Mn9AgIr2N3 [P-3m1] by DFT-LDA (remark: doubtful: it includes the strain energy of another functional's geometry) -> excess enthalpy over a mechanical mixture of Pm-3m Mn3IrN and Pm-3m Mn3AgN 7.903 meV atom⁻¹